When N on P's site next to interstitial H in zinc-blende InP [F-43m] (charge 0, C3v symmetry, local vibrational mode: the 2nd highest of 4, a bend or wag of H across its bond to N, 2-fold degenerate) is calculated with DFT (r2SCAN), the share of the mode's kinetic energy (on the defect's H) is 0.95 and the share of the mode's kinetic energy (on the defect's N) is 0.04.
We ran DFT (r2SCAN) on the H–S complex (H_i–S_C) in C [Fd-3m, No. 227] (charge 0, Cs symmetry, local vibrational mode: the highest of 3, mainly a stretch of S-H) and found that its share of the mode's kinetic energy (on the defect's H) is 0.98, its share of the mode's kinetic energy (on an S 1.28 Å from the defect's H) is 0.02 and its angle of the motion from a ⟨111⟩ direction (for the defect's H) is 1 degrees.
We ran DFT (r2SCAN) on B on Ga's site next to Be on Ga's site in wurtzite GaN [P63mc] (charge 0, Cs symmetry, local vibrational mode: the 5th highest of 11, in a phonon gap) and found that its share of the mode's kinetic energy (on an N 1.69 Å from the defect's Be) is 0.04.
When an Al dopant on a Zn site (Al_Zn) in ZnO (charge +1, C3v symmetry, local vibrational mode: the 3rd highest of 5, mostly of atoms other than the defect's Al) is calculated with DFT (r2SCAN), the share of the mode's kinetic energy (on an O 1.79 Å from the defect's Al, the highest in share of 4 such) is 0.26, the share of the mode's kinetic energy (on an O 1.79 Å from the defect's Al, the 2nd highest in share of 4 such) is 0.24, the share of the mode's kinetic energy (on an O 1.79 Å from the defect's Al, the 3rd highest in share of 4 such) is 0.23 and the share of the mode's kinetic energy (on an O 1.79 Å from the defect's Al, the 4th highest in share of 4 such) is 0.23.
When the N–F complex (N_S–F_S) in molybdenite (MoS2) [P6_3/mmc, No. 194] (2H polytype, at the measured lattice, charge -1, Cs symmetry, local vibrational mode: the 2nd highest of 5) is calculated with DFT (r2SCAN), the share of the mode's kinetic energy (on the defect's N) is 0.92, the share of the mode's kinetic energy (on a Mo 1.98 Å from the defect's N) is 0.03 and the angle of the motion from the c axis (for the defect's N) is 74 degrees.
We ran DFT (r2SCAN) on C on O's site next to Y on Hf's site in monoclinic HfO2 [P21/c] (charge +2, at a 3-fold site of O, C1 symmetry, local vibrational mode: the highest of 2, mainly a stretch of O-C) and found that its share of the mode's kinetic energy (on the defect's C) is 0.61, its share of the mode's kinetic energy (on an O 1.37 Å from the defect's C) is 0.34 and its share of the mode's kinetic energy (on an O 1.43 Å from the defect's C) is 0.04.
We ran DFT (r2SCAN) on Al on La's site next to N on O's site in hexagonal La2O3 [P-3m1] (charge -1, at a 4-fold site of O, C1 but nearly Cs symmetry, local vibrational mode: the 2nd highest of 4, mainly a stretch of O-Al) and found that its share of the mode's kinetic energy (on an O 1.82 Å from the defect's Al, the higher in share of 2 such) is 0.40, its share of the mode's kinetic energy (on an O 1.84 Å from the defect's Al) is 0.19, its share of the mode's kinetic energy (on an O 1.82 Å from the defect's Al, the lower in share of 2 such) is 0.18 and its share of the mode's kinetic energy (on the defect's Al) is 0.17.
When the O–B complex (O_i–B_Ge) in zinc-blende SiGe [F-43m, No. 216] (an ordered alloy, charge -1, Cs symmetry, local vibrational mode: the 3rd highest of 11, an asymmetric Si-B-Si stretch) is calculated with DFT (r2SCAN), the share of the mode's kinetic energy (on the defect's B) is 0.80, the share of the mode's kinetic energy (on a Si 2.10 Å from the defect's B, the higher in share of 2 such) is 0.10, the share of the mode's kinetic energy (on a Si 2.10 Å from the defect's B, the lower in share of 2 such) is 0.08 and the angle of the motion from a ⟨110⟩ direction (for the defect's B) is 4 degrees.
When a vacancy of Ga next to interstitial H in zinc-blende GaAs [F-43m] (charge -2, C3v symmetry, local vibrational mode: the 2nd highest of 2, a bend or wag of H across its bond to As, 2-fold degenerate) is calculated with DFT (r2SCAN), the share of the mode's kinetic energy (on the defect's H) is 0.96 and the share of the mode's kinetic energy (on an As 1.51 Å from the defect's H) is 0.02.
We ran DFT (r2SCAN) on the N–S complex (N_i–S_N) in AlN (charge 0, Cs symmetry, local vibrational mode: the 2nd highest of 2) (remark: may lie within the host's longitudinal optical band) and found that its share of the mode's kinetic energy (on the defect's N) is 0.65, its share of the mode's kinetic energy (on an Al 1.80 Å from the defect's N, the higher in share of 2 such) is 0.10, its share of the mode's kinetic energy (on an Al 1.80 Å from the defect's N, the lower in share of 2 such) is 0.10 and its angle of the motion from the c axis (for the defect's N) is 82 degrees.
We ran DFT (r2SCAN) on the Si–Si complex (Si_Ge–Si_Ge) in α-quartz GeO2 (charge 0, C1 symmetry, local vibrational mode: the 15th highest of 16, in a phonon gap) and found that its share of the mode's kinetic energy (on an O 1.63 Å from the defect's Si, the 3rd highest in share of 3 such) is 0.06, its share of the mode's kinetic energy (on an O 1.62 Å from the defect's Si, the 3rd highest in share of 3 such) is 0.04, its share of the mode's kinetic energy (on a nearby Ge, the highest in share of 3 such) is 0.03, its share of the mode's kinetic energy (on a nearby Ge, the 2nd highest in share of 3 such) is 0.02 and its share of the mode's kinetic energy (on a nearby Ge, the 3rd highest in share of 3 such) is 0.02.
We ran DFT (r2SCAN) on Sn on Si's site next to interstitial C in diamond cubic Si [Fd-3m] (charge -1, Cs symmetry, local vibrational mode: the 3rd highest of 4 found about its light atoms, mostly of atoms other than the defect's C) (remark: the defect has a further local mode, which wasn't calculated; less sure, as it changed much in a smaller cell) and found that its share of the mode's kinetic energy (on a Si 1.76 Å from the defect's C) is 0.23, its share of the mode's kinetic energy (on a nearby Si, the higher in share of 2 such) is 0.14, its share of the mode's kinetic energy (on a nearby Si, the lower in share of 2 such) is 0.10, its share of the mode's kinetic energy (on a Si 1.79 Å from the defect's C, the higher in share of 2 such) is 0.04 and its share of the mode's kinetic energy (on a Si 1.79 Å from the defect's C, the lower in share of 2 such) is 0.04.
When P on Te's site next to P on Te's site in zinc-blende CdTe [F-43m] (charge +1, C2v symmetry, local vibrational mode: the highest of 5, shared by the defect's P and P) is calculated with DFT (r2SCAN), the share of the mode's kinetic energy (on one of the defect's two P) is 0.50, the share of the mode's kinetic energy (on the other of the defect's two P) is 0.50 and the angle of the motion from a ⟨110⟩ direction (for the other of the defect's two P) is 6 degrees.
When B on Si's site next to a vacancy of O in HfSiO4 [I41/amd] (charge 0, Cs symmetry, local vibrational mode: the 2nd highest of 2) is calculated with DFT (r2SCAN) (remark: may lie within the host's longitudinal optical band), the share of the mode's kinetic energy (on the defect's B) is 0.48, the share of the mode's kinetic energy (on an O 1.40 Å from the defect's B, the higher in share of 2 such) is 0.11, the share of the mode's kinetic energy (on an O 1.40 Å from the defect's B, the lower in share of 2 such) is 0.11 and the angle of the motion from the c axis (for the defect's B) is 90 degrees.
We ran DFT (r2SCAN) on C on O's site next to Si on Hf's site in HfZrO4 [Pc] (polar orthorhombic phase, Hf and Zr in alternate (001) planes, charge -2, at a 4-fold site of O, C1 symmetry, local vibrational mode: the 2nd highest of 3) (remark: the structure may be metastable in r2SCAN) and found that its share of the mode's kinetic energy (on an O 1.68 Å from the defect's Si) is 0.32, its share of the mode's kinetic energy (on an O 1.70 Å from the defect's Si) is 0.30 and its share of the mode's kinetic energy (on the defect's Si) is 0.17.
We ran DFT (r2SCAN) on the S–Mg complex (S_C–Mg_Si) in 4H-SiC [P6_3mc, No. 186] (4H polytype, charge 0, C3v symmetry, local vibrational mode: the highest of 3, mostly of atoms other than the defect's Mg, 2-fold degenerate) (remark: may lie within the host's longitudinal optical band) and found that its share of the mode's kinetic energy (on a C 2.02 Å from the defect's Mg, the highest in share of 3 such) is 0.23, its share of the mode's kinetic energy (on a C 2.02 Å from the defect's Mg, the 2nd highest in share of 3 such) is 0.20 and its share of the mode's kinetic energy (on a C 2.02 Å from the defect's Mg, the 3rd highest in share of 3 such) is 0.20.